First-principles data

We ran RPBE on the (116) surface of Pt$_{2}$Cd (I4$_{1}$/amd) and found that its work function is 4.71 eV.

When the (100) surface of Y2Zr3Si4 (P41212) is calculated with r2SCAN+rVV10, the work function is 3.81 eV.

When the (001) surface of V3B4 (Immm) is calculated with r2SCAN meta-GGA, the work function is 3.93 eV.

When the (331) surface of C15 lanthanum dialuminide is calculated with r2SCAN meta-GGA, the work function is 3.09 eV.

When the (131) surface of C49 zirconium disilicide is calculated with DFT (PBEsol), the work function is 4.27 eV. When ZrSi2 (Cmcm) is measured, the work function is 4.1 eV.

We ran r2SCAN meta-GGA on the (211) surface of Sc2RuRh (Fm-3m) and found that its work function is 3.56 eV.

We ran r2SCAN meta-GGA on the (10$\bar{1}$1) surface of La$_{2}$Al$_{7}$ (P$\bar{3}$m1) and found that its work function is 4.11 eV.

We ran r2SCAN meta-GGA on the (20$\bar{2}$1) surface of LaPt$_{5}$ (P6/mmm) and found that its work function is 4.33 eV.

We ran r2SCAN+rVV10 on the (041) surface of Sr$_{3}$Ir (Cmcm) and found that its work function is 2.79 eV.

When the (112) surface of Pr$_{2}$Pt$_{3}$ (Cmce) is calculated with r2SCAN meta-GGA, the work function is 3.58 eV.

When the (110) surface of antiperovskite MgCo$_{3}$C is calculated with r2SCAN meta-GGA, the work function is 4.35 eV.

We ran r2SCAN meta-GGA on the (101) surface of VFe$_{4}$ (Fmmm) and found that its work function is 3.79 eV.

We ran r2SCAN+rVV10 on the (102) surface of Sc$_{3}$Ni$_{2}$Ir (P4/mmm) (non-spin-polarized) and found that its work function is 3.58 eV.

When the (10-12) surface of ScWSi (P-62m) is calculated with DFT-LDA, the work function is 3.83 eV.

We ran r2SCAN+rVV10 on the (010) surface of Ti$_{3}$N$_{2}$ (Immm) and found that its work function is 3.51 eV.

When the (105) surface of Hf$_{4}$Ru$_{5}$In (P4/mmm) is calculated with r2SCAN meta-GGA, the work function is 4.42 eV.

When the (102) surface of Y$_{5}$Ag$_{2}$Bi (I4/mcm) is calculated with r2SCAN+rVV10, the work function is 3.26 eV.

We ran r2SCAN+rVV10 on the (010) surface of Gd$_{2}$Os (Pnma) and found that its work function is 3.01 eV.

We ran r2SCAN+rVV10 on the (10$\bar{1}$) surface of ScTi$_{5}$N$_{6}$ (C2/m) and found that its work function is 2.64 eV.

When the (11$\bar{2}$0) surface of UNi$_{2}$ (P6$_{3}$/mmc) is calculated with r2SCAN meta-GGA, the work function is 3.71 eV.

We ran rev-vdW-DF2 on the (010) surface of zirconium pentatelluride (ZrTe$_{5}$) (Cmcm) and found that its work function is 4.61 eV.

When the (101) surface of ZrNiGe$_{2}$ (P4/nmm) is calculated with r2SCAN meta-GGA, the work function is 4.81 eV.

We ran r2SCAN meta-GGA on the (10-2) surface of Ni4Sn3Si (P21/m) (no spin) and found that its work function is 4.59 eV.

When the (001) surface of Zr$_{4}$PdCd (P4/mmm) is calculated with DFT (PBEsol), the work function is 3.98 eV.

When the (001) surface of ZrRhZn (Cmcm) is calculated with r2SCAN meta-GGA, the work function is 4.11 eV.

We ran r2SCAN meta-GGA on the (100) surface of BaPt$_{5}$Si$_{2}$ (Immm) and found that its work function is 4.07 eV.

When the (221) surface of uranium antimonide (USb) (Pm$\bar{3}$m) is calculated with r2SCAN meta-GGA, the work function is 3.73 eV.

We ran r2SCAN meta-GGA on the (201) surface of W3GaAl3Ge2 (C2) and found that its work function is 4.59 eV.

We ran r2SCAN meta-GGA on the (331) surface of Ni2NbSn (Fm-3m) (no spin) and found that its work function is 4.60 eV.

We ran r2SCAN meta-GGA on the (101) surface of Ho$_{2}$NiIn (Cmcm) (non-spin-polarized) and found that its work function is 3.53 eV.

When the (221) surface of WMo3 (Fm-3m) is calculated with DFT-LDA, the work function is 4.38 eV.

We ran r2SCAN meta-GGA on the (001) surface of ReGaGe (P4/nmm) and found that its work function is 4.59 eV.